- O-doped Si (Fd-3m, 3.12 at.% substitutional O, 1.5×10²¹ cm⁻³), periodic neutral dopants on C2v sites, pristine r2SCAN cell, no SOC: DFT-r2SCAN (remark: not checked against measurements; the host is distorted throughout the cell; one dopant per cell can't show mixed charge states) no. of free carriers per dopant (host conduction or valence band) 0.00
- one Ga atom on free-standing monolayer 1H-MoSe2 with a vacancy of one Mo and three of its Se neighbours (cut from the upper face), where it lands from below: r2SCAN+rVV10 (remark: this method missed its lab check) Δz from the sheet mid-plane (positive upward) -2.69 angstrom
- Au self-diffusion along the Σ9 (114)[1-10] symmetric tilt grain boundary in fcc Au: DFT-PBEsol (remark: the same calculation in r2SCAN missed its lab check) activation energy Q for diffusion parallel to [1-10], incl. any defect formation 0.80 eV, activation energy Q for diffusion parallel to [22-1], incl. any defect formation 1.07 eV
- Si–Si bond cleavage by water in the Si cluster model Si(SiH3)(OH)2-SiH3 in the aqueous phase, 6 additional explicit water molecules, pure water, associative mechanism: ωB97M-V/SMD//B3LYP-D4 (remark: this method missed its lab check; the change with temperature is unreliable) Gibbs energy of activation at 80 °C taken as the largest increase from the reactants or any preceding minimum 93.7 kJ/mol, log10(k_Eyring/s⁻¹) per bond at 80 °C in pure water -1.0, Gibbs energy of activation at 160 °C taken as the largest increase from the reactants or any preceding minimum 109.6 kJ/mol, log10(k_Eyring/s⁻¹) per bond at 160 °C in pure water -0.3